Computed values

| Crystal | Space group | Functional | Volume [A^3/atom] |
|---|---|---|---|
| trigonal NiSnSb2 | P3m1, trigonal | DFT (PBEsol) | 27.4 |